Compound	System	Functional	Remark	Result
substrate-free ZrO<sub>2</sub> film 6 cation layers thick, cut parallel to the (110) plane of the tetragonal P42/nmc crystal	indexed on a 3.6 × 3.6 × 5.2 Å cell, with 2 NH3 taken up on each face per 26 Å² cell	one-shot HSE06 on r2SCAN+rVV10 orbitals and geometries	not checked against measurements; it may have no barrier to the lower form; only metastable	surface energy (mean of both faces, relative to the crystal and free NH3 at 0 K) 0.98 J/m2; energy relative to the bulk monoclinic (P21/c) phase and free NH3 at 0 K 367.0 meV per cation; energy change from the bare film (per NH3 taken up, negative if favorable) -0.662 eV
a free-standing (-101) film of 6 cation layers cut from monoclinic (P21/c) Hf0.5Zr0.5O2	Hf and Zr in alternate planes, bare	PBEsol on r2SCAN+rVV10 geometries	not checked against measurements	surface energy (mean of both faces) 1.36 J/m2; energy relative to the bulk monoclinic (P21/c) phase 494.3 meV per cation; magnitude of the difference between its faces' vacuum levels 0.00 eV
free-standing (210) slab of antipolar orthorhombic (Pbca) HfO<sub>2</sub> with 5 cation layers	indexed on a 10.0 × 5.2 × 5.0 Å cell, bare	PBEsol on r2SCAN+rVV10 geometries	not checked against measurements	surface energy (mean of both faces) 1.79 J/m2; energy relative to the bulk monoclinic (P21/c) phase 855.1 meV per cation; energy of the crystal that it was cut from relative to the bulk monoclinic (P21/c) phase 42.3 meV per cation; magnitude of the difference between its faces' vacuum levels 0.10 eV